First-principles data

Calculations on interstitial thallium in Tl$_{3}$BSe$_{3}$ (space group #11) with r²SCAN+rVV10 with HSE06 band edges yield a unpaired electrons (charge +1) of 0.00 and a unpaired electrons (charge 0) of 1.
Calculations on substitutional chlorine on the oxygen site in strontium chromate(VI) (space group #88) with r²SCAN with HSE06 band edges (remark: further charges may be stable) yield a unpaired electrons (charge +1) of 0.00 and a unpaired electrons (charge 0) of 1.
Calculations on a missing rubidium atom in Rb$_{5}$LiO$_{2}$Te (space group #123) (at (0, 0, 0), Wyckoff 1a) with r²SCAN+rVV10 with HSE06 band edges (remark: further charges may be stable) yield a unpaired electrons (charge 0) of 1 and a unpaired electrons (charge -1) of 0.00.
Calculations on Cl vacancy in CuAlCl4 (space group P-42c) with r²SCAN with HSE06 band edges yield a unpaired electrons (charge +1) of 0.00, a unpaired electrons (charge 0) of 1 and a unpaired electrons (charge -1) of 0.00.
With r²SCAN with HSE06 band edges, we obtain for interstitial Hf in Hf3ZrO8 (space group I-42m) (remark: further charges may be stable) a unpaired electrons (charge +4) of 0.00, a unpaired electrons (charge +2) of 0.00, a unpaired electrons (charge +1) of 1 and a unpaired electrons (charge 0) of 0.00.
Calculations on substitutional cobalt on the magnesium site in magnesia with r²SCAN with HSE06 band edges yield a unpaired electrons (charge +2) of 1, a unpaired electrons (charge +1) of 0.00, a unpaired electrons (charge 0) of 3 and a unpaired electrons (charge -1) of 2.
With r²SCAN+rVV10 with HSE06 band edges, we obtain for a missing bromine atom in C$_{14}$H$_{14}$BrNO$_{5}$ (space group #4) (remark: further charges may be stable) a unpaired electrons (charge 0) of 1.
With r²SCAN with HSE06 band edges, we obtain for a missing oxygen atom in cubic dysprosium(III) oxide a unpaired electrons (charge +2) of 0.00, a unpaired electrons (charge +1) of 1, a unpaired electrons (charge 0) of 0.00 and a unpaired electrons (charge -1) of 1.
With r²SCAN+rVV10 with HSE06 band edges, we obtain for a missing aluminum atom in magnesium thioaluminate (space group #166) (remark: further charges may be stable) a unpaired electrons (charge +1) of 0.00, a unpaired electrons (charge 0) of 1, a unpaired electrons (charge -1) of 0.00 and a unpaired electrons (charge -3) of 0.00.
Calculations on Co on Ca's site in Ba2CaBi2 (space group Cmc21) with r²SCAN+rVV10 with HSE06 band edges yield a unpaired electrons (charge +1) of 4, a unpaired electrons (charge 0) of 3 and a unpaired electrons (charge -1) of 2.
With r²SCAN with HSE06 band edges, we obtain for substitutional silicon on the vanadium site in aluminum orthovanadate (space group #82) (remark: further charges may be stable) a unpaired electrons (charge 0) of 1 and a unpaired electrons (charge -1) of 0.00.
With r²SCAN with HSE06 band edges, we obtain for a missing hydrogen atom in NaBaPdH$_{3}$ (space group #194) a unpaired electrons (charge +1) of 0.00, a unpaired electrons (charge 0) of 1 and a unpaired electrons (charge -1) of 0.00.
With r²SCAN with HSE06 band edges, we obtain for a missing copper atom in sulvanite-type copper niobium sulfide a unpaired electrons (charge 0) of 1 and a unpaired electrons (charge -1) of 0.00.
Calculations on the molybdenum interstitial in rhombohedral antimony tritelluride (space group #166) with r²SCAN+rVV10 with HSE06 band edges (remark: further charges may be stable) yield a unpaired electrons (charge +2) of 2.
Calculations on Mg on Ti's site in Mg4TiN4 (space group P-1) with r²SCAN with HSE06 band edges (remark: further charges may be stable) yield a unpaired electrons (charge 0) of 0.00, a unpaired electrons (charge -1) of 1 and a unpaired electrons (charge -2) of 0.00.
Calculations on a missing selenium atom in Ga$_{2}$SbSe$_{4}$ (space group #126) with r²SCAN+rVV10 with HSE06 band edges yield a unpaired electrons (charge +2) of 0.00, a unpaired electrons (charge 0) of 0.00, a unpaired electrons (charge -2) of 0.00 and a unpaired electrons (charge -3) of 1.